DFT results

The reaction Ti-O + H2O → Ti-OH + H-O of one molecule with one Ti-O bond in amorphous SrTiO3 (at one 1.78 Å bond picked as typical, with the attacked Ti bonded to 4 O, and the leaving O to 1 Ti and 3 Sr at angles of 99°, 108° and 133° to the bond, with the molecule beside it, before it reacts) was studied in r2SCAN+rVV10 (remark: a learned potential made the glass; other bonds change too), where its distance between the attacked Ti and the leaving O equals 1.77 Å, its distance of the molecule's oxygen atom from the attacked titanium atom equals 3.73 Å, its distance of the transferred hydrogen atom from the molecule's oxygen atom equals 1.01 Å and its O···H distance (leaving atom to transferred atom) equals 2.94 Å.